DFT results

According to DD-RSH-CAM, a substitutional Te impurity at the Se site (Te_{Se}) in cristobalite-like GeSe2 [I-42d] has a shortest Te–Ge separation, defect charge +1 of 2.62 Å, a Δr(Te) from the lattice site, q = +1 of 0.39 Å, a shortest Te–Ge separation, defect charge 0 of 2.55 Å, a Δr(Te) from the lattice site, q = 0 of 0.20 Å, a shortest Te–Ge separation, defect charge -2 of 2.56 Å and a Δr(Te) from the lattice site, q = -2 of 0.57 Å.